## B1 scandium monosulfide, sulfur-site boron, dopant: B, 3.7%
HSE12s results
density of states within about 0.4 eV of the Fermi level: 0.392 states/eV per atom

## AuHf (space group P4/nmm)
OFR2 results
calculated band gap: 0.0 eV

## Mg<sub>2</sub>Zn<sub>3</sub>S<sub>4</sub>O (space group C2)
r²SCAN results
transverse speed of sound in a polycrystal: 2.974 km/s
elastic Debye temperature: 375.2 K

## Sn2GeSi11 (space group Cm)
HSE06 results
calculated widest gap near the Fermi level: 0.531 eV
calculated gap between filled and empty levels: 0.531 eV